Simulation summary

| crystal | space group | case | functional | remark | result |
|---|---|---|---|---|---|
| GaAl4PAs4 | Imm2 | - | DFT (PBEsol) | - | hole conductivity effective mass (directional harmonic mean) 0.229 m0; polycrystalline shear modulus in the Voigt-Reuss-Hill approximation 41.54 GPa; aggregate Young's modulus Y (VRH) 105.0 GPa; ν (Hill average) 0.264; calculated Vickers hardness (empirical relation) 6.273 GPa |
| rhombohedral BiAlO3 | - | substitutional Pt impurity at the Al site, substitution level 1/8 | PET-OMat-S (machine-learned potential) | - | substitutional energy 7.92 eV |
| TiPdSi(001) slab | Pnma | slab thickness = 11.0 Å | HSE06 hybrid DFT | - | work function Φ 4.01 eV |
| AgSn2InTe4 | P2/m | neutral Ag vacancy, 32 atoms/cell | DFT (PBEsol) | - | density of states within about 0.4 eV of the Fermi energy 0.388 states/eV per atom |
| ZrCoSi | Pnma | - | DFT (PBEsol) | - | cell volume per atom 14.4 A^3/atom |
| NbMoWSSe5 | Cm | - | DFT-LDA | doubtful: it includes the strain energy of another functional's geometry | ΔEf -0.82 eV/atom |
| Sr2La4Sn3O2 | I4/mmm | (101) surface, 4.8 Å film | r2SCAN meta-GGA | - | ionisation energy 2.17 eV |
| NiCu4Al2(010) slab | Cm | slab thickness = 7.1 Å | HSE06 hybrid DFT | doubtful: it includes the strain energy of another functional's geometry | surface energy 1.59 J m⁻² |
| Ti3AuAl2 | P4/mmm | neutral H interstitial, 24-atom cell, chemical potentials of the pure elements | rSCAN | doubtful: it includes the strain energy of another functional's geometry | defect formation enthalpy ΔHf -0.20 eV |
| CaZnPH(11-20) slab | P63mc | slab thickness = 6.0 Å | HSE06 hybrid DFT | - | slab thickness d between the centres of the outermost atoms 4.254 Å; min. internuclear distance 1.654 Å |
| ZrTaCSn(11-20) slab | P-3m1 | slab thickness = 8.2 Å | vdW-DF-C09 | - | computed band-gap energy 0.00 eV |
| MnFe3B4 | Pmm2 | substitutional Zn impurity at the Fe site (site 3 of 3), substitution level 1/12 | DFT (PBEsol) | - | density of states within about 0.4 eV of the Fermi energy 0.732 states/eV per atom; spin polarization near the Fermi level -34.56 %; cell spin magnetic moment 17.27 Bohr magnetons; largest single-site spin moment (m_max) 1.354 Bohr magnetons |
| chalcopyrite CuFeS2 | - | - | PBEsol+DMFT | not the ground state | largest long-lived d-shell local moment in the paramagnetic state 1.157 Bohr magnetons; max. d-shell μ_inst 2.134 Bohr magnetons; mass enhancement m*/m 2.045 |
| KYSiS4 | P21 | - | r2SCAN meta-GGA | - | lattice parameter along the a axis 6.410 Å; unit-cell edge length b 6.620 Å; unit-cell parameter c 8.591 Å |
| GaAl5Sb6 | Pmm2 | neutral Sb vacancy (site 4 of 4), 48-atom cell, chemical potentials of the pure elements | DFT (PBEsol) | doubtful | defect formation enthalpy ΔHf 3.12 eV |
| Mn2CrCGe(100) slab | I4/mcm | slab thickness = 10.4 Å | vdW-DF | - | work function Φ 3.49 eV |
| YNiO3 | R-3c | neutral Y vacancy, 40-atom cell | DFT (PBEsol) | - | density of states within about 0.4 eV of the Fermi energy 0.399 states/eV per atom; cell spin magnetic moment 1.642 Bohr magnetons; largest single-site spin moment (m_max) 0.170 Bohr magnetons |
| NbW2S3Se3 | Cm | - | r²SCAN+D3(BJ) | - | calculated density 7.443 g/cm3; mean distance to the closest neighbouring atom 2.447 Å; lattice parameter along the a axis 12.69 Å; unit-cell edge length b 3.295 Å; unit-cell parameter c 9.868 Å; lattice angle β of the conventional cell 120.9 degrees |
| RhAl3(11-20) slab | P63/mmc | slab thickness = 10.6 Å | HISS | doubtful: it includes the strain energy of another functional's geometry | surface energy 1.41 J m⁻² |
| AgCu2Sn4 | - | thin film exposing the (10-11) face, slab thickness of about 7 Å, surface indexed in the ordered cell | optPBE-vdW | - | work function Φ 4.32 eV |
| Pb4SnSe2Te3 | Cm | - | DFT (PBEsol) | - | lowest optical phonon frequency at Γ (imaginary shown as negative) 33.41 cm⁻¹ |
| Sr2NF | - | thin film exposing the (001) face, ca. 13 Å thick, outermost fluorine exchanged for bromine | HSE06 hybrid DFT | - | computed band-gap energy 2.11 eV |
| LiAuP2 | C2/m | - | DFT (PBEsol) | without LO-TO splitting | highest-frequency Γ mode without LO–TO splitting 486 cm⁻¹ |
| AlIn3Se10 | P1 | - | HSE06+D3 | - | cell volume per atom 28.1 A^3/atom |